* beta-Si3N4 (P63/m), -0.8% uniaxial strain along [0001]: PBEsol directionally averaged hole effective mass (harmonic mean) 1.028 mₑ, E_strained − E_unstrained 1.156 meV per atom, axial stress under uniaxial loading (tensile positive) -4.140 GPa
* Co3Re (P6_3/mmc, hexagonal): r²SCAN magnetization M 0.7 Bohr magnetons per atom
* zirconium ditelluride (P6_3mc, hexagonal), +1.2% strain applied along the [11-20] axis: OFR2 theoretical bandgap energy 0.0 eV
* Cd7HgS7Se (R3m, rhombohedral): r2SCAN-L (remark: doubtful: it includes the strain energy of another functional's geometry) E_form -0.7 eV/atom
* CoGe2Ir3 (P3m1, trigonal): PET-OMat-S (machine-learned potential) shear modulus (VRH average) 61.39 GPa, VRH Young's modulus 167.1 GPa, C11 323.4 GPa, C12 207.2 GPa, C13 143.8 GPa, C33 225.6 GPa
* LiAgScAlS4 (I-4), on the lattice of LiAgAlGaS4: HSE06 theoretical bandgap energy 3.6 eV
* Pb3Pt2 (P-3m1, trigonal): PET-OMat-S (machine-learned potential) C44 17.85 GPa, VRH Poisson's ratio 0.401, vL (polycrystal) 2.461 km/s, polycrystalline shear wave velocity 1.002 km/s, ΘD (elastic) 115.1 K
* Al7LiSr2 (P-4m2, tetragonal): r²SCAN volume per atom 22 Å³/atom
* Cr2N4NbW (P3m1, trigonal): PBEsol density of states within about 0.2 eV of the Fermi energy 0.430 states/eV per atom
* ReS2SeSnTe (Cm, monoclinic): rVV10 volume per atom 25 Å³/atom
* AgCd2Ce (Fm-3m, cubic): r²SCAN density of states within about 0.4 eV of the Fermi energy 0.700 states/eV per atom, spin polarization near the Fermi level 30.06 %, largest atomic spin magnetic moment 0.978 μ_B
* S2Se3TeW3 (Cm, monoclinic): rev-vdW-DF2 volume per atom 21 Å³/atom